First-principles data

Q: What does r²SCAN+rVV10 give for Zn2In2S5 (space group R3m) (remark: or more)?
A: The hole effective mass in the heaviest direction is 50 m_e.

Task: estimate the r²SCAN result for TlSnIF2 (space group #8).
Answer: volume per atom 26.6 Å^3/atom